TaTiIr6 (P-6m2) was studied in DFT (r2SCAN), where its formation enthalpy equals -0.73 eV/atom.
Within DFT-LDA, Na3GaI4 (I4/mmm) (remark: doubtful: it includes the strain energy of another functional's geometry) is found to have a formation enthalpy of -1.25 eV/atom.
LuScP2 (R-3m) was studied in MACE-MPA-0 (machine-learned potential), where its formation enthalpy equals -1.55 eV/atom.
Within BEEF-vdW, Ge6Se5Te (C2/m) is found to have a formation enthalpy of -0.19 eV/atom.
Within DFT (PBEsol), AuCu2GeTe4 (Aem2) is found to have a formation enthalpy of -0.01 eV/atom.
TaPdNi2 (P4/mmm) was studied in PET-OMat-S (machine-learned potential), where its formation enthalpy equals -0.22 eV/atom.
Within r²SCAN+SOC, Zr4Ti2MoBi (Amm2) is found to have a formation enthalpy of -0.04 eV/atom.
Within DFT (r2SCAN), Cd5MgTe5S (Cm) is found to have a formation enthalpy of -0.53 eV/atom.
Within DFT (r2SCAN), CaCoCu4O6 (Pmm2) (remark: doubtful: it includes the strain energy of another functional's geometry) is found to have a formation enthalpy of -1.20 eV/atom.
Within PET-OMAD-S (machine-learned potential), TiTa2Nb4 (C2/m) is found to have a formation enthalpy of 0.02 eV/atom.
Within AM05, IrNi3Ag6Al2 (P3m1) (remark: doubtful: it includes the strain energy of another functional's geometry) is found to have a formation enthalpy of 0.11 eV/atom.
Sn3SeTe2 (P-3m1) was studied in PET-OMAD-S (machine-learned potential), where its formation enthalpy equals -0.34 eV/atom.